Calculated properties

crystal, symmetry, theory, ΔHf [eV/atom]
Ag₂Cu₃Cl₈, No. 2, DFT-r2SCAN, -0.69